{"formula": "a Ge dangling bond (backed by three O) near the interface of GeO2 on Ge(001)", "case": "3.7 Å into the amorphous GeO2 from interface 2, total charge 0, reaction: Ge• + HF → Ge-F + H", "xc": "r2SCAN + transition-state theory with a kT/h prefactor", "remark": "one path at one site in one model; not checked against measurements", "log₁₀ of the forward reaction rate (s⁻¹) including zero-point energy at 125 °C": -5.6, "log₁₀ of the forward reaction rate (s⁻¹) including zero-point energy at 400 °C": 2.2, "log10 k_r (s⁻¹, ZPE-corrected, T = 125 °C)": 7.8, "log10 k_r (s⁻¹, ZPE-corrected, T = 400 °C)": 10.1}
{"formula": "dangling bond of Si3≡C• type near the Al2O3/4H-SiC(0001) interface", "case": "0.9 Å into the 4H-SiC from interface 2, the C face, (000-1), of 4H-SiC against Al2O3, total charge 0, reaction: C-H + H′2 → C-H′ + HH′", "xc": "HSE06 + transition-state theory with a kT/h prefactor", "remark": "one path at one site in one model; more than one step, with one saddle converged; this method missed its lab check", "log₁₀ of the forward reaction rate (s⁻¹) including zero-point energy at 125 °C": -4.6, "log₁₀ of the forward reaction rate (s⁻¹) including zero-point energy at 400 °C": 2.8, "log10 k_r (s⁻¹, ZPE-corrected, T = 125 °C)": -4.5, "log10 k_r (s⁻¹, ZPE-corrected, T = 400 °C)": 2.8}
{"formula": "a Si dangling bond (backed by three Si) near the interface of HfSiO4 on Si(001)", "case": "0.5 Å into the Si from interface 2, the lower (001) face of Si against HfSiO4, total charge 0, reaction: Si-Cl + H2O → Si-OH + HCl", "xc": "r2SCAN+rVV10 + transition-state theory with a kT/h prefactor", "remark": "one path at one site in one model; more than one step, with one saddle converged; not checked against measurements", "log₁₀ of the forward reaction rate (s⁻¹) including zero-point energy at 125 °C": -4.3, "log₁₀ of the forward reaction rate (s⁻¹) including zero-point energy at 400 °C": 3.0}
{"formula": "O-vacancy defect near the interface between Al2O3 and Si(001)", "case": "6.7 Å into the amorphous Al2O3 from interface 1, the upper (001) face of Si against Al2O3, total charge +1, reaction: H in the O vacancy → the vacancy + H on a nearby anion", "xc": "r2SCAN + transition-state theory with a kT/h prefactor", "remark": "one path at one site in one model; not checked against measurements", "log₁₀ of the forward reaction rate (s⁻¹) including zero-point energy at 125 °C": -15.9, "log₁₀ of the forward reaction rate (s⁻¹) including zero-point energy at 400 °C": -3.9}
{"formula": "regular C-O bond near the interface of SiO2 on 4H-SiC(1-100)", "case": "0.4 Å into the amorphous SiO2 from interface 1, total charge 0, reaction: C-O + H2O → C-OH + H-O", "xc": "RPBE + transition-state theory with a kT/h prefactor", "remark": "one path at one site in one model; may include a change elsewhere in the stack; the reactants have a lower arrangement; not checked against measurements", "log₁₀ of the forward reaction rate (s⁻¹) including zero-point energy at 125 °C": -8.2, "log₁₀ of the forward reaction rate (s⁻¹) including zero-point energy at 400 °C": 0.6}
{"formula": "As dangling-bond centre with one As, one Ga and one In neighbour near the interface of Al2O3 and As-terminated In0.5Ga0.5As(001)", "case": "1.4 Å into the In0.5Ga0.5As from interface 2, the lower As-terminated (001) face of In0.5Ga0.5As against Al2O3, total charge 0, reaction: among the atoms of As-H + HCl, a step that breaks As-H, As-H and Ga-As and forms As-As and H-H", "xc": "HSE06 + transition-state theory with a kT/h prefactor", "remark": "one path at one site in one model; a more direct path may be much lower; not checked against measurements", "log₁₀ of the forward reaction rate (s⁻¹) including zero-point energy at 125 °C": -10.1, "log₁₀ of the forward reaction rate (s⁻¹) including zero-point energy at 400 °C": -0.4, "log10 k_r (s⁻¹, ZPE-corrected, T = 125 °C)": 2.8, "log10 k_r (s⁻¹, ZPE-corrected, T = 400 °C)": 7.2}
{"formula": "regular bond between Hf and O near the interface of monoclinic HfO2(001) on non-crystalline SiO2", "case": "0.3 Å into the monoclinic HfO2 from interface 1, total charge 0, reaction: Hf-O + H2S → Hf-SH + H-O", "xc": "RPBE + transition-state theory with a kT/h prefactor", "remark": "one path at one site in one model; not checked against measurements", "log₁₀ of the forward reaction rate (s⁻¹) including zero-point energy at 125 °C": 7.2, "log₁₀ of the forward reaction rate (s⁻¹) including zero-point energy at 400 °C": 9.8, "log10 k_r (s⁻¹, ZPE-corrected, T = 125 °C)": 9.4, "log10 k_r (s⁻¹, ZPE-corrected, T = 400 °C)": 11.1}
{"formula": "N dangling bond (backed by three Ga) near the interface of SiO2 on the polar faces of GaN", "case": "0.9 Å into the GaN from interface 2, the N face, (000-1), of GaN against SiO2, total charge 0, reaction: N-H → bare N + H on a nearby anion", "xc": "HISS + transition-state theory with a kT/h prefactor", "remark": "one path at one site in one model; not checked against measurements", "log₁₀ of the forward reaction rate (s⁻¹) including zero-point energy at 125 °C": -1.2, "log₁₀ of the forward reaction rate (s⁻¹) including zero-point energy at 400 °C": 4.8}
{"formula": "near-interface Ge dangling bond with three Ge back-bonds at HfO2/Ge(001)", "case": "0.7 Å into the Ge from interface 2, the lower (001) face of Ge against HfO2, total charge -1, reaction: Ge-H + H in a bond of the channel → bare Ge + H2", "xc": "HSE06 + transition-state theory with a kT/h prefactor", "remark": "one path at one site in one model; the bonds that change differ from those named; not checked against measurements", "log₁₀ of the forward reaction rate (s⁻¹) including zero-point energy at 125 °C": 4.0, "log₁₀ of the forward reaction rate (s⁻¹) including zero-point energy at 400 °C": 7.9, "log10 k_r (s⁻¹, ZPE-corrected, T = 125 °C)": -6.6, "log10 k_r (s⁻¹, ZPE-corrected, T = 400 °C)": 1.6}
{"formula": "an O vacancy near the interface of HfO2 on Si(001)", "case": "1.1 Å into the amorphous HfO2 from interface 1, the upper (001) face of Si against HfO2, total charge +2, reaction: H in the O vacancy + H on a nearby anion → the vacancy + H2", "xc": "r2SCAN + transition-state theory with a kT/h prefactor", "remark": "one path at one site in one model; the H2 is bound to the site; not checked against measurements", "log₁₀ of the forward reaction rate (s⁻¹) including zero-point energy at 125 °C": -19.9, "log₁₀ of the forward reaction rate (s⁻¹) including zero-point energy at 400 °C": -6.3}
{"formula": "single O vacancy in the near-interface region of an amorphous Al2O3/(-201)-oriented β-Ga2O3 structure", "case": "3.1 Å into the β-Ga2O3 from interface 2, total charge +1, reaction: H in the O vacancy → the vacancy + H on a nearby anion", "xc": "HSE06 + transition-state theory with a kT/h prefactor", "remark": "one path at one site in one model; not checked against measurements", "log₁₀ of the forward reaction rate (s⁻¹) including zero-point energy at 125 °C": -15.3, "log₁₀ of the forward reaction rate (s⁻¹) including zero-point energy at 400 °C": -3.6, "log10 k_r (s⁻¹, ZPE-corrected, T = 125 °C)": -0.1, "log10 k_r (s⁻¹, ZPE-corrected, T = 400 °C)": 5.4}
{"formula": "Si0.75Ge0.25(110)/SiO2 interface with Si0.75Ge0.25 pseudomorphically strained to Si", "case": "Si dangling bond (backed by three Si, a centre of the Pb family) near the interface, 0.7 Å into the Si0.75Ge0.25 from interface 2, total charge 0, reaction: Si-H + H′2 → Si-H′ + HH′", "xc": "RPBE + transition-state theory with a kT/h prefactor", "remark": "one path at one site in one model; the same calculation in HSE06 missed its lab check", "log₁₀ of the forward reaction rate (s⁻¹) including zero-point energy at 125 °C": -14.5, "log₁₀ of the forward reaction rate (s⁻¹) including zero-point energy at 400 °C": -3.1, "log10 k_r (s⁻¹, ZPE-corrected, T = 125 °C)": -14.5, "log10 k_r (s⁻¹, ZPE-corrected, T = 400 °C)": -3.0}
{"formula": "an O vacancy near the interface of SiO2 on Ge(001)", "case": "0.5 Å into the amorphous SiO2 from interface 1, total charge +1, reaction: Si-H-Ge → Si-Ge + H on a nearby anion", "xc": "HSE06 + transition-state theory with a kT/h prefactor", "remark": "one path at one site in one model; not checked against measurements", "log₁₀ of the forward reaction rate (s⁻¹) including zero-point energy at 125 °C": -8.1, "log₁₀ of the forward reaction rate (s⁻¹) including zero-point energy at 400 °C": 0.7}